Simulation summary

We ran HSE on a defect pair of lithium in an interstitial position and lithium on the gallium site in monoclinic Ga2O3 (charge 0, spin 1/2, on the Ga site with 4 O at a mean 1.84 Å, about C1 symmetry, nucleus: Li with 3 O at 1.79 to 1.95 Å, 1 Li at 2.24 Å and 1 Ga at 2.49 Å, part of the defect, 3.14 Å from the atom with the most spin) (remark: a lower, rearranged state exists; the sign means little, as η is near 1) and found that its ⁷Li quadrupole coupling constant (QCC) is 0.33 MHz and its asymmetry parameter of the electric-field-gradient (EFG) tensor is 0.92.